Task: estimate the r²SCAN result for orthorhombic As1 Co1 Hf1 [Pnma, #62].
Answer: highest mode slope 2.9 cm-1/GPa, highest mode Gruneisen parameter 1.93, least Gruneisen parameter of modes from 50 cm-1 1.6 and bulk modulus 194 GPa

Q: What does r2SCAN and r2SCAN+rVV10 give for triclinic C₇H₅NdO₇S [P1̄, #2]?
A: The electronic permittivity is 3.04, the ionic permittivity is 2.70, the refractive index is 1.74, the birefringence is 0.333, the reflectance below the gap is 0.073 and the electronic polarisability is 21.6 Å³ per formula unit.

Task: estimate the r²SCAN result for monoclinic Nb2 O3 [C2/c, #15] (for T = 600 K).
Answer: frequency below which heat is carried in 100 nm grains (50%) 116 cm-1 and frequency below which heat is carried in 100 nm grains (90%) 241 cm-1

Task: estimate the r2SCAN+U result for olivine LiFeAsO₄.
Answer: rms displacement along one axis at 0 K (Li) 0.099 Å, rms displacement along one axis at 0 K (Fe) 0.043 Å, rms displacement along one axis at 0 K (As) 0.036 Å and rms displacement along one axis at 0 K (O) 0.059 Å